We ran r2SCAN+rVV10 on a parallel-plate capacitor of wurtzite-type Al0.67Sc0.33N(0001) with both Mo(110) plates grounded (8 cation planes thick, ordered alloy with zigzag chains of the rarer cation, bcc Mo strained to fit the film, single domain, with Si in place of all the outermost cations at its top interface, polarized away from the top interface, at the interface that the polarization points toward) (remark: not checked against measurements; an interface reacted) and found that its areal density of N(film)–Mo(electrode) contacts is 1.2 per nm², its smallest interatomic separation between film-side N and electrode-side Mo is 2.63 Å, its average N–Mo contact length (N in the film, Mo in the electrode) is 2.63 Å, its areal density of Al(film)–Mo(electrode) contacts is 19.3 per nm², its smallest interatomic separation between film-side Al and electrode-side Mo is 2.75 Å and its average Al–Mo contact length (Al in the film, Mo in the electrode) is 3.01 Å.